Task: estimate the rev-vdW-DF2 result for CH3CHCH2(ads) on IrSi(011) (b < a < c setting) with outermost Si layer (remark: this method missed its lab check).
Answer: adsorption energy E_ads (negative = bound) -1.16 eV and formation energy (reference species: CH4(g), H2(g)) 1.67 eV

Task: estimate the ωB97M-V//r2SCAN+rVV10 result for N2H4 on a fluorinated monoclinic HfO2(001) slab with 7.6 F in bridging sites per nm² (non-dissociative adsorption, θ = 0.95 nm⁻²) (remark: not checked against measurements; one of several forms of this termination; the surface is metastable, as it has a lower form).
Answer: adsorption energy (negative if bound) -2.16 eV